Computed values

PBE0-D3(BJ) predicts that the gas-phase reaction TaCl4(NHtBu) → TaCl4 + NHtBu has a r(Ta-N), leaving ligand, reactant geometry of 1.917 Å, a total Mayer-Wiberg bond order to the leaving ligand of 1.22, an inverse compliance constant of the breaking bond of 378 N/m, a q$_{Bader}$(LG), reactant (LG = leaving group) of -0.35 e and a D$_{e}$ (frozen fragment geometries) of 439 kJ/mol.
PBE0-D3(BJ) gives the gas-phase reaction TaCl5(NH3) → TaCl5 + NH3 a r(Ta-N), leaving ligand, reactant geometry of 2.319 Å, a total Mayer-Wiberg bond order to the leaving ligand of 0.38, an inverse compliance constant of the breaking bond of 119 N/m, a q$_{Bader}$(LG), reactant (LG = leaving group) of 0.12 e and a D$_{e}$ (frozen fragment geometries) of 158 kJ/mol.
PBE0-D3(BJ) predicts that the gas-phase reaction Ta(NMe2)2 → Ta(NMe2) + NMe2 has a r(Ta-N), leaving ligand, reactant geometry of 1.929 Å, a total Mayer-Wiberg bond order to the leaving ligand of 1.17, an inverse compliance constant of the breaking bond of 393 N/m, a q$_{Bader}$(LG), reactant (LG = leaving group) of -0.54 e and a D$_{e}$ (frozen fragment geometries) of 407 kJ/mol.